BiSiF<sub>7</sub> in P2<sub>1</sub>, #4 was studied in DFT (r2SCAN), where its specific heat capacity at constant volume c<sub>V</sub> (T = 298 K) equals 0.476 J g⁻¹ K⁻¹.
ScNi<sub>4</sub>Cd in F-43m, #216 was studied in DFT (r2SCAN), where its temperature coefficient of resistance (TCR) at room temperature equals 0.37 % per K, its ρ(77 K) equals 1.6 uOhm cm, its ρ<sub>wire</sub> (8 nm, 300 K, best of three axes) equals 30 uOhm cm, its current-weighted electron mean free path at room temperature equals 11 nm, its τ<sub>Drude</sub> (300 K) equals 28 fs and its Wiedemann–Franz electronic thermal conductivity at room temperature equals 62 W/(m K).
Within DFT (r2SCAN), La<sub>2</sub>ScRhO<sub>6</sub> in P2<sub>1</sub>/c, #14 is found to have an rms displacement of La along the a axis at 298 K of 0.074 Å, a square root of the b-axis mean-square displacement of La at 298 K of 0.074 Å, an rms displacement of La along c at 298 K of 0.074 Å, an rms displacement of Sc along the a axis at 298 K of 0.063 Å, a square root of the b-axis mean-square displacement of Sc at 298 K of 0.063 Å and an rms displacement of Sc along c at 298 K of 0.064 Å.
Within r2SCAN+U, LaCrSeO6 in P-31c (at 600 K) is found to have a lattice thermal conductivity along the a axis within a single 100 nm grain of 3.6 W/(m K), a lattice thermal conductivity along the b axis within a single 100 nm grain of 3.6 W/(m K) and a single-grain lattice thermal conductivity κ<sub>l</sub> (c axis, 100 nm grain) of 2.4 W/(m K).
cadmium sulfide (CdS) in Pmmn, #59 (T/K = 300) was studied in r2SCAN+rVV10, where its median v<sub>g</sub> of heat-carrying phonons along the κ<sub>max</sub> direction equals 1.2 km s⁻¹ and its τ<sub>median</sub> of heat carriers along the axis of largest κ equals 17 ps.
Within r2SCAN+SOC, strontium trisulfide (SrS<sub>3</sub>) in P-42<sub>1</sub>m, #113 is found to have an undoped thermopower S at 900 K with relaxation time inversely proportional to the DOS of -901 μV/K.
Negative charge carriers (e⁻) in La<sub>2</sub>AgGaS<sub>5</sub> in Cmc2<sub>1</sub>, #36 was studied in r2SCAN+SOC, where its (PF/τ)_max (300 K) equals 9.4 ×10¹⁰ W/(m K² s), its (PF/τ)_max (600 K) equals 17 ×10¹⁰ W/(m K² s) and its (PF/τ)_max (900 K) equals 24 ×10¹⁰ W/(m K² s).
Sr<sub>3</sub>Ga<sub>2</sub>P<sub>4</sub> in Pnnm, #58 was studied in HSE06+SOC, where its σ/τ (undoped, 600 K) equals 6.9e-05 ×10¹⁸ per Ω m s and its σ/τ (undoped, 900 K) equals 0.0059 ×10¹⁸ per Ω m s.
LaAsO<sub>3</sub> in P2<sub>1</sub>/c, #14 was studied in DFT (r2SCAN), where its root-mean-square displacement of La along one axis at 0 K equals 0.034 Å, its root-mean-square displacement of As along one axis at 0 K equals 0.037 Å and its root-mean-square displacement of O along one axis at 0 K equals 0.062 Å.
Within DFT (r2SCAN), ScIn(PO<sub>4</sub>)<sub>2</sub> in I-4m2, #119 (T/K = 300) is found to have a lattice thermal conductivity κ<sub>L</sub> of 9.5 W/(m K), an isotope-pure lattice thermal conductivity (LTC) of 9.5 W/(m K), a phonon thermal conductivity for a grain size of 100 nm of 6.7 W/(m K), a lattice thermal diffusivity of 3.8 mm²/s, a constant-volume volumetric heat capacity ρc_v of 2.53 MJ/(m³ K) and a heat-capacity-weighted relative anharmonic linewidth (% of phonon frequency) of 1.4.
Lu<sub>2</sub>GeO<sub>5</sub> in P2<sub>1</sub>/c, #14 (T/K = 600) was studied in DFT (r2SCAN), where its upper cut-off frequency enclosing 50% of the integrated spectral thermal conductivity κ(ω) equals 43 cm^-1 and its upper cut-off frequency enclosing 90% of the integrated spectral thermal conductivity κ(ω) equals 153 cm^-1.
Electrons in K2CuVSe4 in Fddd was studied in r2SCAN+SOC (remark: The undoped crystal's own electrons and holes change the coefficient by 10 μV/K or more up to 10¹⁹ per cm³ at 900 K, and the second set's often at heavier doping and lower temperature too. Those values hang on the gap, and on giving electrons and holes the same relaxation time. r2SCAN usually makes a gap too narrow. HSE06 gives these bands a gap of 1.89 eV), where its S (900 K, doping 1e+18 cm⁻³) equals -254 μV/K, its S (900 K, doping 1e+19 cm⁻³) equals -566 μV/K, its S (900 K, doping 1e+20 cm⁻³) equals -380 μV/K and its S (900 K, doping 1e+21 cm⁻³) equals -186 μV/K.
Within r2SCAN+U and HSE06, Co<sub>3</sub>CrSe<sub>4</sub> in P-43m, #215 (remark: signs depend on the cell's orientation) is found to have a piezoelectric stress constant (e<sub>31</sub>) of 0.01 C/m2, a piezoelectric stress constant (e<sub>32</sub>) of 0.12 C/m2, a piezoelectric stress constant (e<sub>33</sub>) of 0.12 C/m2 and a piezoelectric stress constant (e<sub>35</sub>) of 0.23 C/m2.
Within DFT (r2SCAN), Mo<sub>2</sub>CoB<sub>2</sub> in Immm, #71 is found to have an electrical resistivity at 300 K of 20.0 uOhm cm.
GaVO3 in P21/m was studied in r2SCAN+U and HSE06, where its static dielectric constant ε<sub>0</sub> equals 9.9.
Within r2SCAN+U, SrNiRuO<sub>6</sub> in C2, #5 is found to have a NN Ni–O separation of 1.85 Å, a NN Ru–O separation of 1.87 Å and a NN Sr–O separation of 2.48 Å.